transition-state theory on HSE06-D3(BJ)//r2SCAN+rVV10 predicts that the reaction Ge-H* + Si2H6 → Ge-SiH2(SiH3)* + H2 on Si0.5Ge0.5(100)-(2×1) slab with one H adsorbed on each atom of the surface dimers (at a gas pressure of 10 Pa, in a 1.22 nm² simulation cell) (remark: r2SCAN+rVV10 missed its lab check on sticking probabilities; one random arrangement of the alloy) has a log10 of the rate constant of the reaction from the adsorbed state in s⁻¹ (250 °C) of -6.4.
transition-state theory on ωB97M-V//r2SCAN+rVV10 predicts that the reaction [C6H5S]* + HfCp(NMe2)3 → NMe2* + [C6H5S]Hf(C5H5)(NMe2)2 (HfCp(NMe2)3 = (cyclopentadienyl)tris(dimethylamido)hafnium) at a full inhibitor layer of benzenethiol (bound by PhSH + NH2* → C6H5S* + NH3; 3.4 per nm²), less one molecule per cell, on amorphous Si3N4 with surface densities of 4.3 NH2 and 4.3 NH per nm² (at a gas pressure of 10 Pa, in a 1.16 nm² simulation cell) (remark: not checked against measurements; from a constrained structure, not a true saddle; its edge-sharing tetrahedra may be unusually reactive; one patch of a glass that a learned potential made; the slab has a lower form; with estimated vibrations) has a log10 of the rate constant of the reaction from the adsorbed state in s⁻¹ (250 °C) of -29.2.